Computed values

ScSbTe (space group I4/mmm), Br substituting for Te, 1 in 10 by DFT-HSE06 => calculated highest occupied to lowest unoccupied eigenvalue gap 0.000 eV
Sr2SnPbH12 (space group R-3, no. 148) by DFT-PBEsol => reflectance at 589 nm 33.97 %, n at 589 nm 3.514, absorption index k at 193 nm 1.866
Mg3ZnGa4 (space group P-1, no. 2), neutral antisite gallium on the magnesium sublattice (Ga_Mg) (12-fold site), cell size N_atoms = 32 by DFT-r2SCAN => DOS within ~0.4 eV of E_F 0.326 states/eV per atom
Ti3Mo4RuN8 (space group Cm, no. 8), neutral vacant nitrogen site (Va_N) (site 3 of 8), cell size N_atoms = 32 by DFT-r2SCAN => DOS within ~0.4 eV of E_F 0.384 states/eV per atom
Rb8SeSTe2 (space group P2/m) by DFT-r2SCAN (remark: doubtful) => hole conductivity effective mass (directional harmonic mean) 2.756 m₀
Ga2S2Te (space group I41md, no. 109), gallium-site carbon (C_Ga), substituted fraction x = 1/16 by WC (remark: doubtful) => calculated largest energy gap near the Fermi level 0.710 eV
Mg4PdAl (space group I422), (100) surface, 16.8 Å film by DFT-PBEsol => surface energy σ 1.0 J/m²
Mn3C2(0001) surface (space group R-3c, no. 167), d_slab = 8.8 Å by PBEsol+DMFT => long-time d-shell moment in the paramagnet (maximum over sites) 2.101 μ_B, largest equal-time local magnetic moment of any d shell 2.709 μ_B
Ga5P4Sb (space group Cm, no. 8) by DFT-r2SCAN => calculated band gap E_g 1.1 eV
MgRuNiGa(110) surface (space group F-43m, no. 216), d_slab = 8.4 Å by optB86b-vdW (remark: doubtful: it includes the strain energy of another functional's geometry) => surface energy σ 1.8 J/m²
WMoPt4 (space group P4/mmm), (110) surface, 5.8 Å film by EAM (force field) => surface energy σ 2.2 J/m²
Sr4SnPbS6 (space group C2, no. 5) by LAK => hole conductivity effective mass (directional harmonic mean) 1.300 m₀, median of the optical transition energies 5.245 eV
HfTiN(11-20) surface (space group P3m1, no. 156), d_slab = 15.5 Å by DFT-HSE06 (remark: doubtful: it includes the strain energy of another functional's geometry) => surface energy σ 2.3 J/m²
MgY2F8 (space group C2/m), (001) surface, 4.3 Å film by DFT-PBEsol => surface energy σ 0.3 J/m²
Os3O6BrCl5 (space group Fmm2, no. 42) by MS-PBEl (remark: doubtful: it includes the strain energy of another functional's geometry) => energy of mixing ΔE_mix (reference states: OsO2Cl2 and OsO2Br2, both in space group I4/mmm) 0.055 meV atom⁻¹
NbMo3Se6Te2 (space group P1, no. 1), selenium-site antimony (Sb_Se) (site 1 of 6), substituted fraction x = 1/12 by DFT (LDA) (remark: doubtful: it includes the strain energy of another functional's geometry) => energy of substitution 1.7 eV
FrTlCl3, (110) film, thickness: approx. 8 Å by DFT-HSE06 => calculated E_g (direct) 3.134 eV
ScNi2Ga (space group Fm-3m), neutral Ni vacancy, 32-atom cell by DFT-HSE06 => DOS within ~0.4 eV of E_F 0.455 states/eV per atom
MnP-type WP (space group Pnma), Ag substituting for W, 1 in 16 by OFR2 => DOS within ~0.4 eV of E_F 0.472 states/eV per atom
In2GaP2Sb (space group Cm), (010) surface, 4.2 Å film by DFT-HSE06 => surface energy σ 0.4 J/m²
Au7Ag3 (space group C2/m, no. 12) by vdW-DF => DOS within ~0.4 eV of E_F 0.253 states/eV per atom
SrPtSbAs (space group Amm2) by DFT-r2SCAN => atomic volume 25 Å3/atom
Cu2Te (space group Cmcm, no. 63), sheet, 1L by rVV10 => ΔH_f 0.1 eV/atom
CaMnF6(100) surface (space group C2/m, no. 12), d_slab = 3.9 Å by DFT-r2SCAN (remark: doubtful: the result may have an error that comes from the set-up or the analysis) => maximum atom-resolved spin moment 2.516 μ_B
HgZn2S2Se (space group P3m1) by DFT-HSE06 => electron effective mass 0.14 m₀
Sr2Ti2As2OF2 (space group I4/mmm, no. 139) by DFT (LDA) => calculated band gap E_g 0.0 eV
AgCuHgSiS4 (space group I-4, no. 82), sulfur-site chlorine (Cl_S), substituted fraction x = 1/16 by DFT-r2SCAN (remark: doubtful) => energy of substitution 0.4 eV
HfTi2SiO8(100) surface (space group Imm2, no. 44), d_slab = 9.6 Å by N12-SX => calculated E_g (direct) 2.832 eV
W2S3Se (space group P3m1, no. 156) by DFT-PBEsol => calculated largest energy gap near the Fermi level 0.908 eV, calculated highest occupied to lowest unoccupied eigenvalue gap 0.908 eV
alpha-Co2Si, silicon-site iron (Fe_Si), dopant: Fe, 25% by DFT-PBEsol => DOS within ~0.4 eV of E_F 0.973 states/eV per atom, spin polarisation near the Fermi level -9.16 %, cell spin magnetic moment 7.34 μ_B, maximum atom-resolved spin moment 2.406 μ_B
BaMgGaSn2(100) surface (space group I-4m2, no. 119), d_slab = 7.0 Å by MS0 (remark: doubtful: it includes the strain energy of another functional's geometry) => surface energy σ 0.7 J/m²
In4Al2N5As (space group Cm, no. 8), neutral vacant aluminum site (Va_Al) (4-fold site), cell size N_atoms = 36 by DFT (LDA) => DOS within ~0.4 eV of E_F 0.161 states/eV per atom